Simulation summary

PET-OMat-S (machine-learned potential) run on Li2CPN in Fmm2 finished: ΔE_mix vs. I4/mmm Li2CN2 and I4/mmm Li2CP2 = 60.41 meV atom⁻¹